First-principles data

Task: estimate the PBEsol result for trigonal Au2PdIn (P3m1).
Answer: density of states within about 0.2 eV of the Fermi level 0.362 states/eV per atom, Drude plasma energy (mean over directions) 6.272 eV, Drude plasma energy (in the basal plane) 6.178 eV, Drude plasma energy (along c) 6.457 eV, resistivity times mean free path, ρλ (mean over directions) 10.96 10⁻¹⁶ Ω m² and resistivity times mean free path, ρλ (in the basal plane) 10.19 10⁻¹⁶ Ω m²

Q: What does PBEsol give for BiSc2F9 (Cmmm)?
A: The shear modulus (Hill average) is 32.10 GPa, the Young's modulus (Hill average) is 85.41 GPa, the Poisson's ratio (Hill average) is 0.331, the longitudinal speed of sound in a polycrystal is 6.012 km/s and the transverse speed of sound in a polycrystal is 3.025 km/s.

Q: What does GLLB-SC give for vacancy-ordered double perovskite Cs2PtCl6?
A: The hole mass (harmonic mean over directions) is 4.509 m_e.

Q: What does TPSS give for monoclinic SnGe2O6 (C2) (ε_biax = -2% in the (010) plane)?
A: The electron effective mass is 0.40 electron masses.